DFT results

## a free-standing (001) film of 6 cation layers cut from polar orthorhombic (Pca21) ZrO2, polar axis c, 1×2 cell, with 2 × (OH⁻ added on the positive face and H⁺ added on the negative face), doped with 2 Ga for Zr and 1 O vacancy per 53 Å² cell, dopants in the outermost cation layer at the polarization's negative face
r2SCAN on r2SCAN+rVV10 geometries results
remark: not checked against measurements; sensitive to the arrangement of H
change in the vacuum level difference across the slab relative to the undoped slab (positively polarised face minus negatively polarised face): 0.17 eV

## Pca2_1 HfO2 (111) slab in vacuum (6 cation layers), polar axis c, with 1 × (OH⁻ added on the positive face and H⁺ added on the negative face), doped with 2 Al for Hf and 1 O vacancy per 45 Å² cell, dopants in the middle layers
LDA on r2SCAN+rVV10 geometries results
remark: not checked against measurements; the doped film is only metastable; sensitive to the arrangement of H; its sign can depend on which middle layer the dopants took
change in the vacuum level difference across the slab relative to the undoped slab (positively polarised face minus negatively polarised face): 0.14 eV

## a free-standing (-111) film of 6 cation layers cut from monoclinic (P21/c) Hf0.5Zr0.5O2, Hf and Zr in alternate planes, with 2 H2O taken up on each face, doped with 1 Si for Hf per 44 Å² cell, dopants in the second cation layer at the face with the higher vacuum level before doping
PBEsol on r2SCAN+rVV10 geometries results
remark: not checked against measurements; sensitive to the arrangement of H
doping-induced change in the work function difference between faces (initially higher vacuum-level face minus initially lower): -0.63 eV

## wurtzite AlN (0001) slab model (space group P63mc, 7 cation layers, no substrate), 2×2 cell, with 3 × (OH⁻ added on the positive face and H⁺ added on the negative face), doped with 1 In for Al per 33 Å² cell, dopants in the middle layers
LDA on r2SCAN+rVV10 geometries results
remark: not checked against measurements; sensitive to the arrangement of H; its sign can depend on which middle layer the dopants took
change in the vacuum level difference across the slab relative to the undoped slab (positively polarised face minus negatively polarised face): -0.23 eV

## freestanding (-111)-oriented monoclinic Hf0.5Zr0.5O2 (P21/c) thin film with a thickness of 6 cation layers, Hf and Zr in alternate planes, with 2 H2O taken up on each face, doped with 2 La for Hf and 1 O vacancy per 44 Å² cell, dopants in the second cation layer at the face with the higher vacuum level before doping
r2SCAN+rVV10 results
remark: not checked against measurements; sensitive to the arrangement of H
doping-induced change in the work function difference between faces (initially higher vacuum-level face minus initially lower): -0.08 eV

## Pca2_1 ZrO2 (001) slab in vacuum (6 cation layers), polar axis c, 1×2 cell, with 2 × (OH⁻ added on the positive face and H⁺ added on the negative face), doped with 2 Y for Zr and 1 O vacancy per 53 Å² cell, dopants in the outermost cation layer at the polarization's positive face
r2SCAN+rVV10 results
remark: not checked against measurements; includes a lasting rearrangement of the host; sensitive to the arrangement of H
change in the vacuum level difference across the slab relative to the undoped slab (positively polarised face minus negatively polarised face): 0.20 eV

## unsupported (101) nanosheet comprising 6 cationic layers of t-HfO2 (P42/nmc), indexed on a 3.6 × 3.6 × 5.2 Å cell, with 2 H2O taken up on each face, doped with 2 Gd for Hf and 1 O vacancy per 45 Å² cell, dopants in the second cation layer at the face with the lower vacuum level before doping
r2SCAN+rVV10 results
remark: not checked against measurements; sensitive to the arrangement of H
doping-induced change in the work function difference between faces (initially higher vacuum-level face minus initially lower): 1.24 eV

## wurtzite AlN (0001) slab model (space group P63mc, 7 cation layers, no substrate), 2×2 cell, with 3 × (OH⁻ added on the positive face and H⁺ added on the negative face), doped with 1 La for Al per 33 Å² cell, dopants in the middle layers
r2SCAN on r2SCAN+rVV10 geometries results
remark: not checked against measurements; sensitive to the arrangement of H; its sign can depend on which middle layer the dopants took
change in the vacuum level difference across the slab relative to the undoped slab (positively polarised face minus negatively polarised face): -0.24 eV

## Pca2_1 Hf0.5Zr0.5O2 (111) slab in vacuum (6 cation layers), polar axis c, Hf and Zr in alternate planes, with 1 × (OH⁻ added on the positive face and H⁺ added on the negative face), doped with 1 Sr for Hf and 1 O vacancy per 45 Å² cell, dopants in the middle layers
LDA on r2SCAN+rVV10 geometries results
remark: not checked against measurements; the doped film is only metastable; includes a rearrangement of a face; sensitive to the arrangement of H; its sign can depend on which middle layer the dopants took
change in the vacuum level difference across the slab relative to the undoped slab (positively polarised face minus negatively polarised face): 0.99 eV

## Pca2_1 Hf0.5Zr0.5O2 (001) slab in vacuum (6 cation layers), polar axis c, Hf and Zr in alternate planes, 1×2 cell, with 2 × (OH⁻ added on the positive face and H⁺ added on the negative face), doped with 2 Dy for Hf and 1 O vacancy per 53 Å² cell, dopants in the outermost cation layer at the polarization's positive face
PBEsol on r2SCAN+rVV10 geometries results
remark: not checked against measurements; includes a lasting rearrangement of the host; sensitive to the arrangement of H
change in the vacuum level difference across the slab relative to the undoped slab (positively polarised face minus negatively polarised face): -0.19 eV

## Pca2_1 HfO2 (001) slab in vacuum (6 cation layers), polar axis c, 1×2 cell, with 2 × (OH⁻ added on the positive face and H⁺ added on the negative face), doped with 1 Be for Hf and 1 O vacancy per 52 Å² cell, dopants in the middle layers
PBEsol on r2SCAN+rVV10 geometries results
remark: not checked against measurements; includes a rearrangement of a face; sensitive to the arrangement of H; its sign can depend on which middle layer the dopants took
change in the vacuum level difference across the slab relative to the undoped slab (positively polarised face minus negatively polarised face): -1.60 eV

## freestanding (001)-oriented monoclinic Hf0.5Zr0.5O2 (P21/c) thin film with a thickness of 6 cation layers, Hf and Zr in alternate planes, 2×1 cell, bare, doped with 1 Ti for Hf per 53 Å² cell, dopants in the middle layers
LDA on r2SCAN+rVV10 geometries results
remark: not checked against measurements; its sign can depend on which middle layer the dopants took
doping-induced change in the work function difference between faces (initially higher vacuum-level face minus initially lower): 0.05 eV

## a free-standing (001) film of 6 cation layers cut from polar orthorhombic (Pca21) ZrO2, polar axis c, 1×2 cell, with 2 × (OH⁻ added on the positive face and H⁺ added on the negative face), doped with 1 Zn for Zr and 1 O vacancy per 53 Å² cell, dopants in the outermost cation layer at the polarization's negative face
PBEsol on r2SCAN+rVV10 geometries results
remark: not checked against measurements; sensitive to the arrangement of H
change in the vacuum level difference across the slab relative to the undoped slab (positively polarised face minus negatively polarised face): -0.88 eV

## Pca2_1 Hf0.5Zr0.5O2 (001) slab in vacuum (6 cation layers), polar axis c, Hf and Zr in alternate planes, 1×2 cell, with 2 × (OH⁻ added on the positive face and H⁺ added on the negative face), doped with 1 Be for Hf and 1 O vacancy per 53 Å² cell, dopants in the outermost cation layer at the polarization's negative face
r2SCAN+rVV10 results
remark: not checked against measurements; includes a lasting rearrangement of the host; sensitive to the arrangement of H
change in the vacuum level difference across the slab relative to the undoped slab (positively polarised face minus negatively polarised face): -0.30 eV